Calculated properties

Q: What does r²SCAN+rVV10//rev-vdW-DF2 give for Cu(CF2C(O)CHC(CF3)O)(cod) adsorbed on Al/Cu-terminated η2-CuAl(001) (axes b < c < a) (cod: 1,5-cyclooctadiene) (remark: the same calculation in rev-vdW-DF2 missed its lab check)?
A: The ΔEf (vs. Cu(s), CH4(g), H2O(g), HF(g), H2(g)) is 16.40 eV.

Task: estimate the harmonic transition-state theory on RPBE//rev-vdW-DF2 result for C2H5* + O* → C2H4* + OH* on Rh(100) (remark: a lower path, on which other bonds change too, may exist).
Answer: log10 of the forward rate constant in s⁻¹ at 200 °C, per site at unit coverages 4.9, log10 of the forward rate constant in s⁻¹ at 300 °C, per site at unit coverages 6.2, log10 of the forward rate constant in s⁻¹ at 400 °C, per site at unit coverages 7.1 and log10 of the reverse rate constant in s⁻¹ at 300 °C, per site at unit coverages 2.8

Q: What does PW6B95-D3(BJ)//ωB97X-D3(BJ) give for the gas-phase abstraction from the scandium complex Sc(N(CH3)2)3 by CH3, yielding Sc(CH3NCH2)(N(CH3)2)2 and CH4 (remark: the same calculation in ωB97M-V missed its lab check on activation energies)?
A: The doublet TS enthalpy relative to isolated reactants (T = 298 K) is -9.8 kJ/mol.

Q: What does ωB97M-V/SMD//B3LYP-D4 with 12 explicit outer waters and a learned potential's vibrations give for the aqueous conversion of [Hf(C2O4)2(OH)2(H2O)]²⁻ (pentagonal bipyramidal, singlet, ligand bound by 4 carboxyl O) to [Hf(C2O4)2(OH)2]²⁻ (octahedral, singlet, ligand bound by 4 carboxyl O) (balanced by liquid water; ligand, in any protonation state: oxalate) (remark: not checked against measurements; unsure by about 10 kJ/mol)?
A: The standard Gibbs energy difference (products − reactants) at 25 °C is 33.0 kJ/mol.

Task: estimate the HSE06 on r²SCAN geometries result for a Ga atom (bonded to 4 O; 3.27 Å from the defect) at interstitial H (charge -1; as a hydroxyl; nearest metals In at 2.6 Å, In at 2.6 Å, Ga at 2.7 Å, Ga at 2.8 Å and Ga at 3.0 Å) in amorphous In-Ga-Zn oxide (In:Ga:Zn = 1:2:1) (remark: such values missed their lab check; a learned potential made the glass; metals trap two of the electrons, and in HSE06 such forms are almost never as stable as charge +1; includes a lasting rearrangement of the glass; the sign means little, as η is near 1).
Answer: ⁷¹Ga quadrupole coupling C_Q (eQV_zz/h) 18.7 MHz

Q: What does rev-vdW-DF2 give for the reaction Al(CH3)3* → Al(CH3)2* + CH3* on Al-terminated γ-TiAl(110) precovered with 8.8 CH3 per nm² (1.37 nm² of surface per periodic cell) (remark: this method missed its lab check on clean surfaces' barriers; the layer has a lower arrangement that the search missed; the saddle has no imaginary mode on a rigid slab; the surface itself rearranges; the layer rearranges into a higher form than its reference, and a lower one may exist; the search may have missed a lower arrangement of the layer; may include a further rebuilding of the surface; the layer is metastable)?
A: The ETS relative to the gas-phase reactant is 1.44 eV.

Task: estimate the RPBE//r²SCAN+rVV10 result for the etch step (*Ge)(*Si)(*SiF)GeF + HF(g) → (*Ge)(*Si)GeF2 + *SiHF (HF breaking the Ge-Si dimer bond) on F-terminated Si0.5Ge0.5(100)-(2×1) with one F per dimer atom (bond cleavage at the Ge initially bound to F (1.75 Å), Si (2.40 Å), Si (2.47 Å) and Ge (2.44 Å), the broken bond being 2.47 Å long, 1.22 nm² cell) (remark: r2SCAN+rVV10 missed its lab check on barriers; one random arrangement of the alloy).
Answer: activation energy Ea with respect to the adsorbed reactant state 1.57 eV, ETS (relative to separated reactants) 1.45 eV and Ea,rev 1.66 eV

Q: What does DFT (r2SCAN) give for a Zn atom (bonded to 4 O; 2.51 Å from the defect) at interstitial H (charge -1; as H on metal; nearest metals Zn at 1.7 Å, Zn at 2.0 Å, Zn at 2.4 Å, Zn at 2.5 Å and Zn at 2.9 Å) in amorphous GaZnO_x (Ga/Zn = 1/5) (remark: not checked against measurements; a learned potential made the glass; usually not the lowest form at this charge; without the cell's charged background, about 0.2 eV higher per unit of positive charge; with the core hole its sign may differ)?
A: The initial-state contribution to the Zn 1s binding energy shift from the average over Zn atoms in the defect-free film is 0.47 eV and the Zn 1s BE shift (initial state only, same atom, defective minus pristine) is 0.11 eV.

Q: What does DFT (PBEsol) give for the band of the Al-O stretch of OH bonded to Al (mixed with the bend of OH bonded to Al; motion of the slab's own bonds; 4 modes per cell) at the reacting site before the step O-H* + MoO2Cl2 → O-MoO2Cl* + HCl on AlN(10-10) passivated with one OH group on every outermost Al and one H atom on every outermost N (cell covering 0.9 square nanometres) (remark: not checked against measurements; rough, from few k-points)?
A: The in-plane IR intensity per cell (x + y) is 280 km/mol.

Q: What does r²SCAN+rVV10 give for one Zr atom on an ideal, vacancy-free InSe ML membrane (freestanding) (remark: not checked against measurements; may not be converged; the highest hop lies on one face, not in the crossing; a lower state that displaces an atom of the sheet isn't counted)?
A: The through-plane migration barrier across the sheet from the deepest site is 1.68 eV.

Q: What does LAK on r²SCAN geometries give for an O atom (bonded to 1 In and 3 Zn; 3.39 Å from the defect) at interstitial H (charge -1; as H on metal; nearest metals Zn at 1.7 Å, Zn at 1.7 Å, Zn at 2.6 Å, In at 2.6 Å and In at 3.3 Å) in amorphous InZnO_x (In/Zn = 1/5) (remark: such values missed their lab check; a learned potential made the glass; usually not the lowest form at this charge)?
A: The oxygen-17 quadrupolar coupling C_Q is -1.91 MHz.

Task: estimate the harmonic transition-state theory on r²SCAN+rVV10//rev-vdW-DF2 result for the reaction C2H4* → CH2CH* + H* on Hf/N-terminated HfN(100) (remark: the same calculation in rev-vdW-DF2 missed its lab check on barriers).
Answer: log10(k1/s⁻¹), forward step, T = 200 °C 2.8, log10(k1/s⁻¹), forward step, T = 300 °C 4.6, log10(k1/s⁻¹), forward step, T = 400 °C 5.9, log10 of the reverse rate constant in s⁻¹ at 300 °C, per site at unit coverages 6.1 and log10 γ at 300 °C, γ = reaction probability per gas-surface collision 0.0

Q: What does DFT (r2SCAN) give for a Ga atom (bonded to 5 O; 3.91 Å from the defect) at an O vacancy holding two H (charge +2; as one H on metal and a hydroxyl; the missing O was bonded to 2 In and 2 Ga; nearest metals Ga at 1.7 Å, In at 2.3 Å, In at 2.4 Å, Ga at 2.6 Å and In at 3.5 Å) in amorphous indium gallium zinc oxide with an atomic ratio of In:Ga:Zn = 3:2:1 (remark: not checked against measurements; a learned potential made the glass; without the cell's charged background, about 0.2 eV higher per unit of positive charge; with the core hole its sign may differ)?
A: The initial-state contribution to the Ga 1s binding energy shift from the average over Ga atoms in the defect-free film is 0.06 eV and the Ga 1s BE shift (initial state only, same atom, defective minus pristine) is 0.15 eV.

Q: What does DFT (LDA) give for GaN in the NaCl (B1) structure containing 12.5% lithium and 25% silicon on the metal sites (zero external stress, random alloy modelled by one Ga30Si12Li6N48 SQS) (remark: not checked against measurements)?
A: The cell length a is 4.123 Å.

Q: What does HSE06 on r²SCAN geometries give for an O atom (bonded to 2 In and 1 Ga; 3.10 Å from the defect) at an O vacancy (charge 0; the missing O was bonded to 3 In and 1 Zn; nearest metals In at 1.9 Å, In at 2.2 Å, Zn at 2.5 Å, In at 2.6 Å and Ga at 3.2 Å) in amorphous indium gallium zinc oxide with an atomic ratio of In:Ga:Zn = 4:1:1 (remark: such values missed their lab check; a learned potential made the glass)?
A: The oxygen-17 quadrupolar coupling C_Q is 3.86 MHz.

Task: estimate the r²SCAN+rVV10 result for tetragonal P42/nmc ZrO2 with Sn substituting 6.25% of the cations (on a (111) polar-phase template at +2% epitaxial strain, in its own energetically favored orientation, one Zr30Sn2O64 quasirandom configuration) (remark: the tetragonal cell is distorted, and is tetragonal only on average).
Answer: average effective coordination number of Sn 5.8, mean bond distance of Sn to its bonded neighbours 2.063 Å, average effective coordination number of Zr 6.3, mean bond distance of Zr to its bonded neighbours 2.142 Å, average effective coordination number of O 3.2 and mean bond distance of O to its bonded neighbours 2.138 Å